DFT results

compound & space group & case & method & remark & transverse orbital magnetoresistance Δρ/ρ (averaged over three axes, with field times mean free path at 100 T nm) [%] & transverse orbital magnetoresistance Δρ/ρ (averaged over three axes, with field times mean free path at 1000 T nm) [%] & longitudinal orbital magnetoresistance Δρ/ρ (averaged over three axes, with field times mean free path at 100 T nm) [%] & longitudinal orbital magnetoresistance Δρ/ρ (averaged over three axes, with field times mean free path at 1000 T nm) [%] \\
\hline
monoclinic Sn$_2$Cu$_5$Te$_7$ & C2, no. 5 & r2SCAN-relaxed structure, b < c < a & r2SCAN + Boltzmann transport with a constant mean free path & not checked against measurements; without dispersion, so weakly bound layers or chains may lie too far apart & 2.4 & 52 & 1.5 & 27 \\
Heusler AlZrNi$_2$ & - & r2SCAN lattice parameters and atomic positions & LAK + Boltzmann transport with a constant mean free path & not checked against measurements; the lattice has imaginary phonons at 295 K in one or more functionals & 1.3 & 39 & 0.81 & 12 \\
NbBe2 & Fd-3m & r2SCAN structure & r2SCAN + SOC + Boltzmann transport with a constant mean free path & not checked against measurements & 1.9 & 58 & 0.94 & 18 \\
hexagonal AlMgY & P$\bar{6}$2m, no. 189 & r2SCAN lattice parameters and atomic positions & r2SCAN + SOC + Boltzmann transport with a constant mean free path & not checked against measurements & 2.3 & 100 & 0.54 & 11 \\
orthorhombic SnLa & Cmcm, no. 63 & structure optimized with r2SCAN, axes chosen so that b > a > c & r2SCAN + Boltzmann transport with a constant mean free path & not checked against measurements & 1.1 & 39 & 0.54 & 23 \\
CsCl-type ZnSc & - & r2SCAN lattice parameters and atomic positions & PBEsol + Boltzmann transport with a constant mean free path & not checked against measurements & 1.1 & 21 & 0.35 & 6.5 \\
cubic Rh$_3$YC & Pm$\bar{3}$m, no. 221 & r2SCAN lattice parameters and atomic positions & PBEsol + Boltzmann transport with a constant mean free path & not checked against measurements & 1.1 & 56 & 0.14 & 1.7 \\
orthorhombic Au$_3$Y & Pmmn, no. 59 & r2SCAN cell and atomic positions, with b > c > a & r2SCAN + SOC + Boltzmann transport with a constant mean free path & not checked against measurements & 2.6 & 65 & 0.87 & 13 \\